formula	space group	case	functional	remark	result
orthorhombic K3Al3Sb4	#52	-	HSE06	-	calculated band gap Eg 1.49 eV
monoclinic CaAg2O4	#15	-	r2SCAN	-	net magnetic moment μ 0.00 Bohr magnetons per atom
monoclinic Ti3CrC4	#12	-	r2SCAN	-	V/N 9.8 Å^3/atom
rhombohedral La5Ni3Ga2Si3BrF	#160	-	r2SCAN+rVV10	the magnetic order is undecided	maximum local moment m_max 0.07 μB; saturation magnetisation μ_0M_s 0.00 T; absolute spin polarisation at the Fermi level 1 %; magnetic energy difference ΔE = E_other − EFM (lowest-energy other order) 0.2 meV per magnetic atom
cubic V3Ni2Si(111) surface	#227	no spin	PBEsol	-	E_vac − EF 4.90 eV
trigonal Ba2CaH6	#164	-	r2SCAN+rVV10	-	density ρ 3.72 g cm⁻³; E_hull (compound itself excluded from the hull) 45 meV atom⁻¹; E_coh per atom 2.92 eV atom⁻¹
triclinic GaS2	#2	-	DD-r2SCANH with spin-orbit coupling	-	DD-r2SCANH minimum direct gap minus fundamental gap 0.04 eV
RbCuHfS3	Cmcm	-	r2SCAN	-	density ρ 5.24 g cm⁻³; E_hull (compound itself excluded from the hull) -98 meV atom⁻¹; E_coh per atom 4.80 eV atom⁻¹
rhombohedral Rh4Pd2Pt	#166	-	r2SCAN	-	E_f 0.00 eV atom⁻¹
Pt2SnSi	P21/m	-	PBEsol	-	B0 138 GPa
Hf2ZrNi2	C2/m	(10-1) surface, no spin	r2SCAN	-	E_vac − EF 3.34 eV
tetragonal Ba3Ta5O15	#127	-	r2SCAN	-	density ρ 8.13 g cm⁻³; E_hull (compound itself excluded from the hull) -4 meV atom⁻¹; E_coh per atom 7.11 eV atom⁻¹; density of states at the Fermi level 0.10 per eV per atom
orthorhombic La3CTe	#62	-	PBEsol	-	B0 52 GPa
orthorhombic IrOsSbTeS2	#29	-	r2SCAN+rVV10	-	B0 164 GPa
VRhGa2	Pmmn	-	r2SCAN	-	V/N 14.0 Å^3/atom
Y2SiPoO4	Pbcm	-	HSE06	-	calculated band gap Eg 2.37 eV
trigonal SiB144O23	#156	no spin	r2SCAN	-	V/N 7.4 Å^3/atom
ZnIr2S4	Pnma	-	HSE06	-	calculated smallest direct band-gap energy Eg,dir 1.30 eV; calculated band gap with SOC 1.20 eV
ZnSnP2	R3m	-	r2SCAN+rVV10	-	shear elastic modulus 41 GPa; tensile modulus 104 GPa
Nb2CoAl3	Pmna	-	r2SCAN	-	maximum local moment m_max 0.96 μB; saturation magnetisation μ_0M_s 0.00 T; absolute spin polarisation at the Fermi level 0.00 %; magnetic energy difference ΔE = E_other − EFM (lowest-energy other order) -10 meV per magnetic atom
RhPtSi2	P21/m	-	r2SCAN	-	shear elastic modulus 101 GPa; tensile modulus 261 GPa
trigonal NiGa3(10-10) surface	#164	no spin	r2SCAN	-	specific surface energy 1.05 J m-2
triclinic PbBi30TcSe40S8	#1	-	r2SCAN+rVV10	-	density ρ 7.01 g cm⁻³; E_hull (compound itself excluded from the hull) 99 meV atom⁻¹; E_coh per atom 3.09 eV atom⁻¹
hexagonal AgCoO2(10-10) surface	#194	no spin	r2SCAN+U+rVV10	-	ionisation energy 5.14 eV